First-principles data

At the r2SCAN+rVV10 level, the band of the scissor of SiH2 bonded to two Si (one mode per cell) at the reacting site after the step Si2H6(g) → Si2H5* + H* (at the two atoms of one dimer (bare Si and bare Si)) on otherwise H-passivated Si(001)-(2×1) surface (cell area 2.4 nm²) (remark: not checked against measurements; this method's intensities are noisy on Si and Ge, and weak ones by twofold or more; the product may have lower forms) shows an infrared intensity per cell for polarization perpendicular to the surface of 13 km/mol.

At the GGA-PBEsol level, the band of the O-H stretch of hydrogen-bonded OH bonded to Si (the 2nd highest in wavenumber of 3 such; one mode per cell) at the reacting site before the step O-H* + O-SiMe2(NMe2)* → (O)2SiMe2* + HNMe2 (earlier: SiMe2(NMe2)2 binds at O-H and loses NMe2 as HNMe2) on a-SiO2 (4.1 OH/nm²) (cell area 1.5 nm²) (remark: not checked against measurements; one small patch, and a learned potential made the glass) shows an infrared intensity per cell for polarization perpendicular to the surface of 0.7 km/mol.